First-principles data

CCSD(T)//ωB97X-D3(BJ) gives the gas-phase dissociative electron attachment e⁻ + MgCp(iPr) → Mg(iPr) + Cp⁻ (remark: not checked against measurements) a thermodynamic threshold (T = 0 K) of 1.87 eV.
CCSD(T)//ωB97X-D3(BJ) gives the gas-phase electron-impact dissociative ionization e + TaCl4(NH2) → TaCl3(NH2)⁺ + Cl + 2e (remark: not checked against measurements) a thermodynamic threshold (T = 0 K) of 10.64 eV.
CCSD(T)//ωB97X-D3(BJ) gives the gas-phase dissociative electron attachment e⁻ + Ti(NH2)3(NMe2) → Ti(NH2)3 + NMe2⁻ (remark: not checked against measurements) a thermodynamic threshold (T = 0 K) of 2.96 eV.
CCSD(T)//ωB97X-D3(BJ) gives the gas-phase dissociative ionization e⁻ + Sn(allyl)Me3 → Sn(allyl)Me2 + CH3⁺ + 2 e⁻ (remark: not checked against measurements) a thermodynamic threshold (T = 0 K) of 12.77 eV.
PBE0-D3(BJ)//ωB97X-D3(BJ) gives the gas-phase dissociative ionization e⁻ + PtHMe(cod) → PtH(cod)⁺ + CH3 + 2 e⁻ (cod: 1,5-cyclooctadiene) (remark: not checked against measurements) a thermodynamic threshold (T = 0 K) of 9.09 eV.
PBE0-D3(BJ)//ωB97X-D3(BJ) gives the gas-phase dissociative electron attachment e⁻ + GaMe2(hmds) → GaMe(hmds) + CH3⁻ (hmds: bis(trimethylsilyl)amido) (remark: not checked against measurements) a thermodynamic threshold (T = 0 K) of 3.20 eV.
r2SCAN-D4//ωB97X-D3(BJ) gives the gas-phase dissociative ionization e⁻ + HfCl(NMe2)2 → HfCl(NMe2) + NMe2⁺ (rearranged) + 2 e⁻ (remark: not checked against measurements; the spin-orbit correction may lower a closed shell slightly too much) a thermodynamic threshold (T = 0 K) of 9.95 eV.
ωB97M-V//ωB97X-D3(BJ) predicts that the gas-phase dissociative ionization e⁻ + Zr(NMe2)2 → Zr(NMe2) + NMe2⁺ (rearranged) + 2 e⁻ (remark: not checked against measurements; a ground state's spin is unsure; spin-contaminated) has a thermodynamic threshold (T = 0 K) of 9.51 eV.
ωB97M-V//ωB97X-D3(BJ) gives the gas-phase dissociative ionization e⁻ + YPhCl2 → YCl2⁺ + Ph + 2 e⁻ (remark: not checked against measurements) a thermodynamic threshold (T = 0 K) of 10.07 eV.
ωB97M-V//ωB97X-D3(BJ) predicts that the gas-phase dissociative electron attachment e⁻ + Ru(NH2)(hfac)(CO)2 → Ru(NH2)(CO)2⁻ + hfac (hfac: hexafluoroacetylacetonato) (remark: not checked against measurements) has a thermodynamic threshold (T = 0 K) of 1.75 eV.
PBE0-D3(BJ)//ωB97X-D3(BJ) gives the EI channel yielding rearranged C5HF6O2⁺ and neutral TaCl4 from gas-phase TaCl4(C5HF6O2), with 2 electrons outgoing (hfac: hexafluoroacetylacetonato) (remark: not checked against measurements) a thermodynamic threshold (T = 0 K) of 14.20 eV.
CCSD(T)//ωB97X-D3(BJ) predicts that the gas-phase dissociative electron attachment e⁻ + ZrCp(OH)2 → Zr(OH)2⁻ + Cp (remark: not checked against measurements) has a thermodynamic threshold (T = 0 K) of 3.99 eV.
ωB97M-V//ωB97X-D3(BJ) predicts that the gas-phase dissociative electron attachment e⁻ + Zr(NCO)(NMe2)3 → Zr(NMe2)3 + NCO⁻ (remark: not checked against measurements) has a thermodynamic threshold (T = 0 K) of 1.98 eV.
ωB97M-V//ωB97X-D3(BJ) gives the gas-phase dissociative ionization e⁻ + SeCl(OtBu) → SeCl⁺ + OtBu + 2 e⁻ (remark: not checked against measurements) a thermodynamic threshold (T = 0 K) of 11.69 eV.
PBE0-D3(BJ)//ωB97X-D3(BJ) predicts that the gas-phase ion-pair formation e⁻ + W(C2Me2)(CO)5 → W(C2Me2)(CO)4⁻ + CO⁺ + e⁻ (C2Me2: 2-butyne) (remark: not checked against measurements) has a thermodynamic threshold (T = 0 K) of 13.82 eV.
r2SCAN-D4//ωB97X-D3(BJ) predicts that the gas-phase dissociative ionization e⁻ + LaCl3(thf) → LaCl3 + THF⁺ + 2 e⁻ (thf: tetrahydrofuran) (remark: not checked against measurements) has a thermodynamic threshold (T = 0 K) of 10.23 eV.
ωB97M-V//ωB97X-D3(BJ) gives the gas-phase ion-pair formation e⁻ + Zr(NMe2) → Zr⁻ + NMe2⁺ (rearranged) + e⁻ (remark: not checked against measurements; a ground state's spin is unsure; an atom's spin-orbit lowering may be too small) a thermodynamic threshold (T = 0 K) of 8.89 eV.
r2SCAN-D4//ωB97X-D3(BJ) predicts that the gas-phase dissociative electron attachment e⁻ + YCp2H → YCpH⁻ + Cp (remark: not checked against measurements) has a thermodynamic threshold (T = 0 K) of 3.75 eV.
B2GP-PLYP-D3(BJ)//ωB97X-D3(BJ) predicts that the gas-phase dissociative electron attachment e⁻ + SeCl(NHtBu) → Se(NHtBu) + Cl⁻ (remark: not checked against measurements) has a thermodynamic threshold (T = 0 K) of -1.03 eV.
ωB97M-V//ωB97X-D3(BJ) predicts that the gas-phase dissociative ionization e⁻ + La(NEtMe)2(OH) → La(NEtMe)2⁺ (rearranged) + OH + 2 e⁻ (remark: not checked against measurements) has a thermodynamic threshold (T = 0 K) of 9.70 eV.
ωB97M-V//ωB97X-D3(BJ) gives the gas-phase dissociative ionization e⁻ + HfEt(NMe2)3 → HfEt(NMe2)2 + NMe2⁺ (rearranged) + 2 e⁻ (remark: not checked against measurements) a thermodynamic threshold (T = 0 K) of 10.03 eV.
CCSD(T)//ωB97X-D3(BJ) gives the gas-phase dissociative electron attachment e⁻ + Mg(NH2)(NEt2) → Mg(NH2) + NEt2⁻ (remark: not checked against measurements) a thermodynamic threshold (T = 0 K) of 2.41 eV.
B2GP-PLYP-D3(BJ)//ωB97X-D3(BJ) predicts that the gas-phase dissociative ionization e⁻ + TeMe(NiPr2) → Te(NiPr2) + CH3⁺ + 2 e⁻ (remark: not checked against measurements) has a thermodynamic threshold (T = 0 K) of 11.71 eV.
ωB97M-V//ωB97X-D3(BJ) predicts that the gas-phase ion-pair formation e⁻ + BMe2Ph → BMe2⁺ + Ph⁻ + e⁻ (remark: not checked against measurements) has a thermodynamic threshold (T = 0 K) of 9.78 eV.
B2GP-PLYP-D3(BJ)//ωB97X-D3(BJ) predicts that the gas-phase dissociative electron attachment e⁻ + IrCp(vtms)(CO) → IrCp(vtms)⁻ (rearranged) + CO (vtms: vinyltrimethylsilane) (remark: not checked against measurements) has a thermodynamic threshold (T = 0 K) of 1.57 eV.
ωB97M-V//ωB97X-D3(BJ) gives the gas-phase ion-pair formation e⁻ + Se(NH2)(NHtBu) → Se(NHtBu)⁺ + NH2⁻ + e⁻ (remark: not checked against measurements) a thermodynamic threshold (T = 0 K) of 9.32 eV.
PBE0-D3(BJ)//ωB97X-D3(BJ) gives the gas-phase ion-pair formation e⁻ + MoCl5(hmds) → MoCl5⁻ + hmds⁺ (rearranged) + e⁻ (hmds: bis(trimethylsilyl)amido) (remark: not checked against measurements) a thermodynamic threshold (T = 0 K) of 2.91 eV.
PBE0-D3(BJ)//ωB97X-D3(BJ) gives the gas-phase ion-pair formation e⁻ + PtHMe(cod) → PtH(cod)⁺ + CH3⁻ + e⁻ (cod: 1,5-cyclooctadiene) (remark: not checked against measurements) a thermodynamic threshold (T = 0 K) of 9.16 eV.
PBE0-D3(BJ)//ωB97X-D3(BJ) gives the gas-phase dissociative electron attachment e⁻ + W(CO)5(PMe3) → W(CO)4(PMe3)⁻ + CO (remark: not checked against measurements) a thermodynamic threshold (T = 0 K) of 0.47 eV.
PBE0-D3(BJ)//ωB97X-D3(BJ) gives the gas-phase dissociative ionization e⁻ + NbCl5(NHMe2) → NbCl5 + HNMe2⁺ + 2 e⁻ (remark: not checked against measurements) a thermodynamic threshold (T = 0 K) of 9.20 eV.
CCSD(T)//ωB97X-D3(BJ) gives the gas-phase ion-pair formation e⁻ + MoCpMe(CO) → MoMe(CO)⁺ + Cp⁻ + e⁻ (remark: not checked against measurements; some of this molecule's thresholds have a large triples correction; a ground state's spin is unsure) a thermodynamic threshold (T = 0 K) of 9.17 eV.
B2GP-PLYP-D3(BJ)//ωB97X-D3(BJ) predicts that the gas-phase dissociative ionization e⁻ + TiCl3(Me-amd) → TiCl2(Me-amd) + Cl⁺ + 2 e⁻ (Me-amd: N,N'-dimethylacetamidinato) (remark: not checked against measurements) has a thermodynamic threshold (T = 0 K) of 16.43 eV.